Calculated properties

Task: estimate the DFT-r2SCAN result for monoclinic iron orthoniobate [P2/c] (+1% biaxial strain in the (001) plane).
Answer: net spin moment 0.83 Bohr magnetons per atom

Task: estimate the MACE-MPA-0 (machine-learned potential) result for EuCo4As3 [P4/mmm].
Answer: cell volume per atom 16.0 Å^3/atom

Q: What does r2SCAN+D3(BJ) give for monoclinic ZrSnSSe3 [Cm] (+0.8% biaxial strain in the (100) plane)?
A: The near-Fermi-level density of states (DOS, window half-width ≈ 0.2 eV) is 0.145 states/eV per atom, the E_strain is 1.211 meV/atom and the average in-plane normal stress (+ tensile, − compressive) is 0.923 GPa.

Q: What does r2SCAN+D3(BJ) give for AsFI2 [Cm]?
A: The cell volume per atom is 32.6 Å^3/atom.

Task: estimate the DFT-PBEsol result for Mg2ZrTiO6 [R3] (remark: doubtful).
Answer: hole effective mass (harmonic mean over directions) 2.062 m₀

Task: estimate the DFT-r2SCAN result for Nb5B6 [Cmmm] (+0.5% biaxial strain in the (001) plane).
Answer: first-shell Nb bond distance (max.) 2.593 angstrom and εzz (z normal to the (001) plane) -0.322 %

Q: What does DFT-HSE06 give for hexagonal CoNiAg2 [P-6m2]?
A: The net spin moment is 0.75 Bohr magnetons per atom.

Q: What does TM give for Mg2ScMoO6 [C2/m]?
A: The near-Fermi-level density of states (DOS, window half-width ≈ 0.2 eV) is 0.120 states/eV per atom, the spin polarisation in the vicinity of the Fermi level is 99.69 % and the largest local magnetic moment (spin contribution) is 0.824 μB.